TS2 for Si–N bond cleavage in Si(NHSiH$_3$)(OH)$_2$–NHSiH$_3$ (silicon nitride cluster model) by H$_2$PO$_4$⁻ in water (3 further explicit waters, etchant at 1 mol/L, associative path; at this point: Si-N breaks) was studied in ωB97M-V/SMD//B3LYP-D4, where its Wiberg bond index (WBI) for the Si-N bond to the departing group equals 0.12, its intrinsic atomic orbital (IAO) charge on the Si center equals 1.85 e and its q$_{IAO}$(leaving N) equals -1.00 e.

Within DFT (r2SCAN), an O atom (bonded to 3 Ga at 1.85 to 1.92 Å) in amorphous Ga-Zn oxide (Ga:Zn = 2:1) (defect-free, quenched sample 7) (remark: such values missed their lab check; a learned potential made the glass) is found to have a ¹⁷O quadrupole coupling C_Q (eQV_zz/h) of 6.59 MHz and a quadrupole asymmetry parameter η of 0.26.

Within G0W0@ωB97X-D3(BJ)//ωB97X-D3(BJ), gaseous MnCp(CO)2(NCMe) (name: (acetonitrile)dicarbonyl(cyclopentadienyl)manganese) (remark: not checked against measurements) is found to have an IE of occupied level 1, numbered from the top with degenerate levels merged of 6.4 eV, an IE of occupied level 2, numbered from the top with degenerate levels merged of 6.8 eV, an IE of occupied level 3, numbered from the top with degenerate levels merged of 7.1 eV, an IE of occupied level 4, numbered from the top with degenerate levels merged of 9.0 eV, an IE of occupied level 5, numbered from the top with degenerate levels merged of 12.3 eV and an IE of occupied level 6, numbered from the top with degenerate levels merged of 12.9 eV.

Within r²SCAN molecular dynamics, the recoil ejection of O from the surface of rearranged form of fluorinated wurtzite ZnO(10-10), with F (kick along the outward normal to the O atom, which has 4 O-Zn bonds to the surface and lies 1.75 Å below the highest atom, 1.34 nm² cell at 0 K, one trajectory after a recoil of 7.915 eV) is found to have an O kinetic energy perpendicular to the surface at 73.95 fs of 0.49 eV and an O kinetic energy perpendicular to the surface at 94.95 fs of 0.40 eV.

Within transition-state theory on r²SCAN+rVV10, the reaction O-H* + BF3 → O-BF2* + HF (first ligand exchange) on α-cristobalite SiO2(101) with 4.9 single silanols per nm² (1.63 nm² cell) (remark: this method missed its lab check on barriers) is found to have a log10(r/s⁻¹) per free site from the gas at 1 Torr and 100 °C of 1.2, a log10(r/s⁻¹) per free site from the gas at 1 Torr and 200 °C of 1.0, a log10(r/s⁻¹) per free site from the gas at 1 Torr and 300 °C of 0.9, a log10(r/s⁻¹) per free site from the gas at 1 Torr and 400 °C of 0.8, a log10 of the rate constant (s⁻¹) for reaction from the adsorbed state at 100 °C of 4.3 and a log10 of the rate constant (s⁻¹) for reaction from the adsorbed state at 200 °C of 5.9.

the aqueous-phase TS2 for H$_3$O⁺ acid hydrolysis of the Si-O bond in the SiO$_2$ model cluster SiF$_3$-OSiH$_3$ (4 further explicit waters, etchant at 1 mol/L, associative path; at this point: 2 H transfers) was studied in ωB97M-V/SMD//B3LYP-D4, where its Wiberg bond index (WBI) for the Si-O bond to the departing group equals 0.46, its intrinsic atomic orbital (IAO) charge on the Si center equals 2.05 e and its q$_{IAO}$(leaving O) equals -0.87 e.

[As(C$_3$H$_3$O$_4$)$_2$(OH)$_4$]- (solvent: water) (octahedral, singlet, ligand bound by 2 carboxyl O, protonated at carboxyl O ×2; ligand, in any protonation state: malonate) was studied in ωB97M-V/SMD//B3LYP-D4 with no outer waters, where its As–ligand Wiberg bond order (carboxyl O donor) equals 0.40, its minimum arsenic–hydroxide Wiberg bond index equals 0.67 and its max. WBI(As–OH) equals 0.71.

An O atom (bonded to 2 In and 2 Zn; 3.58 Å from the defect) at an O vacancy (charge +2; the missing O was bonded to 4 In; nearest metals In at 2.4 Å, In at 2.4 Å, In at 2.7 Å, In at 2.9 Å and Zn at 3.6 Å) in a-InZnO (In:Zn = 2:1) was studied in DFT (r2SCAN) (remark: such values missed their lab check; a learned potential made the glass), where its ¹⁷O quadrupole coupling C_Q (eQV_zz/h) equals 2.01 MHz and its quadrupole asymmetry parameter η equals 0.17.

an intermediate of the gas-phase oxidative addition Rh(EtCp) + PH3 → RhH(EtCp)(PH2) (triplet, with both the old and the new bonds) was studied in ωB97X-D3(BJ), where its S$_{rel}$ (298 K, 1 bar, separated reactants as zero) equals -149.5 J/(mol K), its Hirshfeld group charge Q of the atoms originating from the first reactant equals 0.05 e and its summed atomic spin populations Σρ_spin of the reactant 1 fragment equals 1.67.

Within r²SCAN+rVV10, the Sb_6 cluster on H-terminated 4H-SiC(0001) (one H per top-layer Si atom) (lowest form found, unreacted with the surface) (remark: this method missed its lab check) is found to have a binding energy per atom relative to free atoms (positive = bound) of 2.32 eV, a ΔE of fission into supported clusters of size 4 and 2 of 1.40 eV and a ΔE of fission into supported clusters of size 3 and 3 of 2.77 eV.

Within DFT (LDA), polar orthorhombic (Pca21) HfO$_2$ with La on 6.25% of the cation sites and P on 6.25% of the cation sites (stress-free, one quasi-random Hf28La2P2O64 cell, uniform polarization reversal through the tetragonal structure) (remark: not checked against measurements; the polar phase is strongly distorted; the tetragonal structure is no minimum here, so the path may pass by others) is found to have a polarization switching barrier of 40.7 meV per formula unit, an end-point energy difference of the switching path (final minus initial) at fixed dopant arrangement of -22.5 meV per formula unit and a ½ΔP on switching, c-axis component of 38.1 μC/cm2.

Within hybrid DFT (HSE06), Se on Si's site next to interstitial O in diamond cubic Si [Fd-3m] (charge +1, spin 1/2, about Cs symmetry, nucleus: Si with 1 O at 1.60 Å, 2 Si at 2.32 Å and 1 Se at 2.44 Å, 4.09 Å from the atom with the most spin) (remark: probably depends on the cell's size) is found to have a net unpaired spin inside the atomic Voronoi polyhedron of 0.063 electrons, a spin-up minus spin-down s occupation in the atom's PAW sphere of 0.002 electrons, a p-projected spin magnetization within the atom's PAW sphere of 0.017 electrons and a d-projected spin magnetization within the atom's PAW sphere of 0.002 electrons.

The complex formed by Hf-site Sr and Zr-site La in ordered Hf$_{0.5}$Zr$_{0.5}$O$_2$ [Pc, #7] (polar orthorhombic phase, Hf and Zr in alternate (001) planes, charge 0, spin 1/2, about C1 symmetry, nucleus: La with 8 O at 2.20 to 2.91 Å, part of the defect, 4.7 Å from the atom with the most spin) was studied in r²SCAN on HSE06 geometries (remark: the defect's images may have set the spin's place; the isotropic part lacks core polarization), where its A$_{iso}$(¹³⁹La) equals 25.4 MHz and its b(¹³⁹La) (A∥ = a$_{iso}$ + 2b) equals 13.7 MHz.

Al on Si's site next to interstitial H in ZrSiO4 [I41/amd] (charge -1, spin 1/2, about C1 symmetry, nucleus: Zr with 8 O at 2.17 to 2.34 Å and 1 H at 2.49 Å, with the most spin) was studied in hybrid DFT (HSE06) (remark: hardly checked against measurements for such a metal; this charge is never the stable one; the orbital term is left out, and may be large; the isotropic part lacks core polarization), where its axial hyperfine parameter b of ⁹¹Zr (defined by A∥ = a + 2b) equals 26.8 MHz.

The complex formed by a N vacancy and N-site O in hexagonal GaN (charge +1, spin 1/2, about Cs symmetry, nucleus: N with 4 Ga at 1.94 to 1.95 Å, 3.73 Å from the atom with the most spin, mean of 2 alike) was studied in hybrid DFT (HSE06), where its smallest-magnitude principal value of the ¹⁴N hyperfine tensor equals 11.6 MHz, its principal component of A(¹⁴N) with the second-largest magnitude equals 11.7 MHz, its A(¹⁴N) principal value (largest in magnitude) equals 16.0 MHz and its core polarisation term of the ¹⁴N isotropic HFCC equals -1.17 MHz.

An O atom (bonded to 2 In and 2 Zn; 3.75 Å from the defect) at an O vacancy holding one H (charge +1; as H on metal; the missing O was bonded to 2 In, 1 Ga and 1 Zn; nearest metals Ga at 1.8 Å, Zn at 2.1 Å, In at 2.2 Å, In at 2.5 Å and In at 3.4 Å) in amorphous 3:2:1 indium-gallium-zinc oxide was studied in HSE06 on r²SCAN geometries (remark: such values missed their lab check; a learned potential made the glass), where its ¹⁷O quadrupole coupling C_Q (eQV_zz/h) equals -1.79 MHz.